Simulation summary

O–Si⁴⁺–O migration pathway of B around site 6 at the SiO$_{2}$/Si(111) interface (model A, Si–O–Si = 130° and 120°, strain ε = +6.0%) / PET-MAD (a learned potential) / formation energy with respect to the atom in crystalline silicon: 2.14 eV / reaction energy ΔE for the diffusion step: 0.267 eV
As hopping along Si²⁺-O-Si⁴⁺ at a thick Si(001)/SiO2 interface, model F (across 25: Si-O-Si 159°) at +4.0% strain / PET-MAD (a learned potential) / formation energy with respect to the atom in crystalline silicon: 3.36 eV / reaction energy ΔE for the diffusion step: 0.605 eV
O hopping along P(for O)-Si⁴⁺-CH2(for O) in amorphous SiO2, model E (around 31: Si-O-Si 120° and 120°) / PET-MAD (a learned potential) / formation energy with respect to the atom in crystalline silicon: -0.588 eV / migration barrier: 3.06 eV
Pb hopping along Si⁰-Si³⁺-O at a Si(001)/SiO2 interface, model A (entry 1: Si-Si 2.39 Å, Si-O-Si 118°) / PET-MAD (a learned potential) / formation energy with respect to the atom in crystalline silicon: 3.32 eV / reaction energy ΔE for the diffusion step: -0.583 eV
S hopping along Si⁴⁺-Se(for O)-Si⁴⁺ in amorphous SiO2, model A (across 31: Si-O-Si 142°) / PET-MAD (a learned potential) / formation energy with respect to the atom in crystalline silicon: -0.196 eV / reaction energy ΔE for the diffusion step: 0.0482 eV
SiO$_{2}$/Si(110) interface (structure D) with Ge moving from O via Si⁴⁺ to O-site Se (around site 12, Si-O-Si bridge angles 128° and 127°) / r2SCAN (CP2K, relaxed) / formation energy with respect to the atom in crystalline silicon: 3.54 eV / reaction energy ΔE for the diffusion step: -0.592 eV
(NH)_O→Ge→(CH$_{2}$)_O hop of O in -2.1%-strained a-SiO$_{2}$ (Ge on Si⁴⁺ site, model B, around no. 14, θ(Si–O–Si) = 124°, 133°) / HSE06 hybrid DFT / formation energy with respect to the atom in crystalline silicon: 4.43 eV / reaction energy ΔE for the diffusion step: -2.44 eV / migration barrier: 2.06 eV
silicon diffusion via Si⁰-Si²⁺-O at the model A SiO$_{2}$/Si(001) interface (entry 4, Si-Si bond length 2.37 Å, Si-O-Si bond angle 126°) / PET-MAD (a learned potential) / formation energy with respect to the atom in crystalline silicon: 4.37 eV / migration barrier: 0.0437 eV
C migration along the Sn–Si³⁺–O path at the Si(110)/SiO$_{2}$ interface under -6.0% strain, with Sn replacing Si⁰ (model G, entry 7, Si–Si bond length 2.42 Å, Si–O–Si angle 128°) / PET-MAD (a learned potential) / formation energy with respect to the atom in crystalline silicon: -0.545 eV / reaction energy ΔE for the diffusion step: 3.23 eV
Ge migrating along the Si⁴⁺-O-Si⁴⁺ bridge in amorphous SiO$_{2}$ (model G, site 21, Si-O-Si bond angle 130°) / PET-MAD (a learned potential) / formation energy with respect to the atom in crystalline silicon: 3.18 eV / migration barrier: 0.838 eV
P migrating along O-Si⁴⁺-O in a-SiO$_{2}$ (model D, around site 128, Si-O-Si angles 150° and 133°) / HSE06 (CP2K, on a learned potential's structure) / formation energy with respect to the atom in crystalline silicon: 5.95 eV / migration barrier: 0.785 eV
atom of barium moving along the Si(III)-O-Si(IV) bridge (no. 22, bridging angle 141°) at the model A interface of silicon (111) and SiO$_{2}$ under an applied strain of -2.4% / HSE06 (VASP, on relaxed structures, mesh: 4) / formation energy with respect to the atom in crystalline silicon: -4.47 eV / reaction energy ΔE for the diffusion step: 0.894 eV